{"formula": "gaseous SnMe(vinyl)⁻", "case": "doublet, anion of: methyl(vinyl)tin", "xc": "ωB97X-D3(BJ)", "Hirshfeld charge of the tin atom [e]": -0.28, "charge on the methyl ligand from Hirshfeld population analysis [e]": -0.31, "Hirshfeld charge of the vinyl ligand [e]": -0.41, "Sn Hirshfeld spin population": 0.80, "methyl Hirshfeld spin population": 0.06, "Hirshfeld spin density on the vinyl ligand": 0.14}
{"formula": "N on O's site in amorphous In-Ga-Zn oxide (In:Ga:Zn = 3:1:1)", "case": "at an O site originally bonded to Ga at 2.00 Å, In at 2.19 Å, In at 2.32 Å, In at 2.34 Å", "xc": "r2SCAN", "remark": "a learned potential made the glass; not checked against measurements, and a related check on crystals missed; one site in one model", "reaction energy ΔE for V_O (charge 0) + ½N2 → filled site (charge -1) with EF at the conduction band minimum (negative if favourable) [eV]": -0.11, "reaction energy ΔE for V_O (charge +2) + ½N2 → filled site (charge -1) with EF at the conduction band minimum (negative if favourable) [eV]": 0.95}